Al2NiCo(100) slab (space group Pmma), film thickness 8.1 Å | r2SCAN meta-GGA | electronic DOS in a window of about ±0.2 eV centered on the Fermi energy: 0.459 states/eV per atom
FeCo2 (space group P-3m1) | PBE+D2 | electronic DOS in a window of about ±0.2 eV centered on the Fermi energy: 0.975 states/eV per atom | mean magnitude of the group velocity on the Fermi surface: 3.119 10⁵ m/s | spin polarization near the Fermi level: -59.14 % | maximum atom-resolved spin moment: 2.417 μB
NiIrGe2 (space group Pmn21) | DFT (PBE) | electronic DOS in a window of about ±0.2 eV centered on the Fermi energy: 0.195 states/eV per atom
FeCo (space group P21/m) | DFT-LDA | electronic DOS in a window of about ±0.2 eV centered on the Fermi energy: 1.098 states/eV per atom | mean magnitude of the group velocity on the Fermi surface: 2.833 10⁵ m/s | spin polarization near the Fermi level: -57.51 % | maximum atom-resolved spin moment: 2.461 μB [measured: Fe0.5Co0.5 (alloy): ordered moment = 2.9 μB (for Fe, neutron diffraction)]
TiNbGe2 (space group Cmmm) | r2SCAN meta-GGA | electronic DOS in a window of about ±0.2 eV centered on the Fermi energy: 0.498 states/eV per atom
MoNaO2(11-20) slab (space group R-3m), film thickness 8.5 Å | DFT-LDA | electronic DOS in a window of about ±0.2 eV centered on the Fermi energy: 0.383 states/eV per atom
VTi2N3 (space group I4/mmm) | vdW-DF | electronic DOS in a window of about ±0.2 eV centered on the Fermi energy: 0.599 states/eV per atom
Ru3Fe(0001) slab (space group P63/mmc), film thickness 10.4 Å | r2SCAN meta-GGA (remark: doubtful) | electronic DOS in a window of about ±0.2 eV centered on the Fermi energy: 1.255 states/eV per atom